Simulation summary

- α-tungsten monoboride (space group I4_1/amd): LAK (remark: not checked against measurements) ρ₀λ product along a (constant mean free path approximation) 9.13 ×10⁻¹⁶ Ω m², ρλ along the c axis at constant λ 14.6 ×10⁻¹⁶ Ω m², (ρ₀λ)_avg, average over transport directions, constant mean free path 10.4 ×10⁻¹⁶ Ω m²